Simulation summary

Ca₄Cu₅Si₃ (Cm, no. 8)
functional: DFT (r2SCAN)
states at the Fermi level: 0.29 per eV per atom

Y₂Ni₃AgSi₄ (P-4m2, no. 115)
functional: DFT (r2SCAN)
states at the Fermi level: 0.37 per eV per atom